Computed values

We ran MGGAC on V2PdAuS4 (P312) and found that its density of states within about 0.4 eV of the Fermi level is 0.461 states/eV per atom. We ran SOGGA on Hf6NiGa2 (P-62m) and found that its volume is 19 Å³/atom.